First-principles data

crystal  case  theory  remark  isotropic ⁶⁹Ga hyperfine coupling a [MHz]  axial ⁶⁹Ga hyperfine coupling b (A∥ = a + 2b) [MHz]
wurtzite GaN  iridium at an interstitial site, charge 0, spin 1/2, about Cs symmetry, nucleus: Ga with 4 N at 1.91 to 1.96 Å, 4.28 Å from the atom with the most spin  PBEsol on HSE06 geometries  the isotropic part lacks core polarization  -8.33  -0.45
monoclinic Ga2O3  gallium-site beryllium complexed with gallium-site titanium, charge +1, spin 1/2, on the Ga site with 4 O at a mean 1.84 Å and the Ga site with 6 O at a mean 2.00 Å, about Cs symmetry, nucleus: Ga with 6 O at 1.91 to 2.10 Å, 2.1 Å from the atom with the most spin, mean of 2 alike  PBEsol on HSE06 geometries  the isotropic part lacks core polarization  -51.1  -0.88
zinc-blende GaP  gallium-site cadmium complexed with a phosphorus vacancy, charge +1, spin 1/2, about Cs symmetry, nucleus: Ga with 4 P at 2.36 to 2.39 Å, 3.7 Å from the atom with the most spin, mean of 2 alike  DD-PBE0 on HSE06 geometries  this charge is never the stable one; the isotropic part lacks core polarization  23.7  1.72